DFT-PBEsol gives silver (Fm-3m) (in shear on (111) along [-1-12], other stresses relaxed) (remark: not checked against measurements; in r2SCAN an instability sets in before the peak) an engineering shear strain at peak shear stress of 24.5 %.
RPBE predicts that niobium nitride (Fm-3m) (in shear on (110) along [001], other stresses relaxed) (remark: not checked against measurements; in r2SCAN the structure is unstable, or nearly so, even before it's strained; another distortion may set in much earlier; earlier instabilities weren't tested) has an engineering shear strain at peak shear stress of 46.1 %.
DFT-r2SCAN gives beryllium selenide (F-43m) (in shear on (111) along [-1-12], other stresses relaxed) (remark: not checked against measurements) an engineering shear strain at peak shear stress of 29.8 %.
RPBE gives Pd2Al3 (P-3m1) (D513 structure, in shear on (0001) along [-12-10], other stresses relaxed) (remark: not checked against measurements; the indices depend on the axes' setting, which may be turned 180° about c from the usual one) an engineering shear strain at peak shear stress of 16.9 %.
optB88-vdW predicts that zirconium disulfide (P-3m1) (1T polytype, in shear on (0001) along [-1100], other stresses relaxed) (remark: not checked against measurements; the indices depend on the axes' setting, which may be turned 180° about c from the usual one) has an engineering shear strain at peak shear stress of 12.2 %.
RPBE predicts that W5Si3 (I4/mcm) (W5Si3-type structure, in shear on (110) along [001], other stresses relaxed) (remark: not checked against measurements) has an engineering shear strain at peak shear stress of 25.6 %.
DFT-r2SCAN gives Ti2AlN (P63/mmc) (MAX-phase structure, in shear on (10-10) along [-12-10], other stresses relaxed) (remark: not checked against measurements) an engineering shear strain at peak shear stress of 24.5 %.
DFT-PBEsol predicts that Ru (P63/mmc) (in shear on (0001) along [2-1-10], other stresses relaxed) (remark: not checked against measurements; in r2SCAN an instability sets in before the peak) has an engineering shear strain at peak shear stress of 15.9 %.